Calculated properties

| Crystal | Symmetry | Method | ΔE_f [eV/atom] |
|---|---|---|---|
| orthorhombic TlYO3 | Ibca, orthorhombic | DFT-r2SCAN | -2.29 |
| rhombohedral Bi3O3S | R-3, rhombohedral | DFT-r2SCAN | -0.93 |
| monoclinic Ta3O5F4 | P2_1, monoclinic | DFT-r2SCAN | -3.25 |
| tetragonal K3SrHf2W2O12 | P-4m2, tetragonal | r2SCAN+rVV10 | -2.94 |
| rhombohedral V2Al2C | R-3m, rhombohedral | DFT-r2SCAN | -0.46 |
| monoclinic Se2S | P2_1/c, monoclinic | DFT-r2SCAN | 0.04 |
| KAcS2 | I41/amd | r2SCAN+rVV10 | -2.15 |
| tetragonal FePt3Be2 | P4/mmm, tetragonal | DFT-r2SCAN | -0.65 |
| YAuO2 | P2/c | DFT-r2SCAN | -2.38 |
| trigonal NaTi3W2Fe2Co3As6 | P3m1, trigonal | DFT-r2SCAN | -0.49 |
| trigonal Lu3SiSe2 | P-3m1, trigonal | DFT-r2SCAN | -1.53 |
| cubic SrCa3O4 | Pm-3m, cubic | DFT-r2SCAN | -3.11 |